First-principles data

We ran PBEsol on HSE06 geometries on interstitial Li in alpha-quartz SiO2 (P3221) (charge 0, spin 1/2, about C1 symmetry) (remark: this charge is never the stable one; its structure isn't quite that of the measured centre) and found that its net spin on all the Li atoms is 0.01 electrons, its net spin on all the O atoms is 0.48 electrons and its net spin on all the Si atoms is 0.52 electrons.